Simulation summary

1. Zr3Cd2O8 (C2/m): r²SCAN mean electron mass 0.49 m_e
2. Ti3Ag3Co2 (R-3m), on the lattice of Ti3Ag3Pt2: r²SCAN mean distance to the nearest neighbour 2.840 Å, mean distance from the Co site to its 12 nearest neighbours 2.844 Å
3. Sc2Nb2Fe2SiGe3 (Cm): r²SCAN lattice constant a 9.949 Å, lattice constant b 3.813 Å, lattice constant c 9.423 Å, density 6.655 g/cm³, mean distance to the nearest neighbour 2.446 Å, β of the conventional cell 117.8 °
4. PtPd4RuSi3 (Amm2): r²SCAN energy of formation -0.62 eV/atom
5. W3Pt (Pm-3n), on the lattice of Nb3Pt: r²SCAN Poisson's ratio (Hill average) 0.343, longitudinal speed of sound in a polycrystal 4.102 km/s, transverse speed of sound in a polycrystal 2.003 km/s, elastic Debye temperature 259.3 K
6. ordered Sn0.5Si0.5N (Ima2): PBEsol computed band gap 0.58 eV
7. wurtzite ZnS (P63mc), +1.2% shear strain between [1-100] and [11-20]: r²SCAN+D3(BJ) computed smallest direct gap 2.854 eV; vs measured: unstrained ZnS (2H, P63mc): band gap 3.91 eV (2 K, gap at Gamma)
8. anatase TiO2, -1% uniaxial strain along [100]: HSE06+BSE median energy of the optical transitions 5.911 eV
9. AgNiTi4 (P4/mmm), +1% biaxial strain in the (110) plane: PBEsol computed band gap 0.00 eV
10. ZnCd5S3Se3 (P3m1): r²SCAN+D3(BJ) volume 25.7 Å³/atom
11. In6O (R-3m): HSE06 volume 30.6 Å³/atom
12. BiLu5Se4 (Immm): r²SCAN lattice constant a 4.083 Å, lattice constant b 5.753 Å, lattice constant c 20.10 Å, density 9.849 g/cm³, mean distance to the nearest neighbour 2.818 Å